DFT results

Q: What does r2SCAN with spin–orbit coupling give for Ti2CoB2 (Cmmm)?
A: The m_orb(Ti) for M ∥ a is -0.007 μ_B, the m_orb(Co) for M ∥ a is 0.045 μ_B, the orbital moment μL of Ti for b-axis magnetisation is -0.005 μ_B and the orbital moment μL of Co for b-axis magnetisation is 0.046 μ_B.

Q: What does r2SCAN meta-GGA give for La2Ni5B4 (C2/m)?
A: The unscreened free-carrier plasma energy ħω_p is 2.75 eV, the minimum unscreened plasma energy over polarizations is 1.88 eV, the lowest-energy plasmon is 14.43 eV, the solar absorptivity of the opaque material is 47 %, the visible light transmittance of a 10 nm film is 27 % and the spectral width of the indefinite-permittivity range is 0.00 eV.

Q: What does r2SCAN meta-GGA give for InSi23 (Pm-3n)?
A: The In-site Vzz is 0.00 ×10²¹ V/m².

Task: estimate the r2SCAN meta-GGA result for Nb4Au2CN (P-3m1).
Answer: Nb 4d PDOS at EF (states/eV/Nb atom) 0.71, Au 5d PDOS at EF (states/eV/Au atom) 0.17, C 2p PDOS at EF (states/eV/C atom) 0.089 and N 2p PDOS at EF (states/eV/N atom) 0.13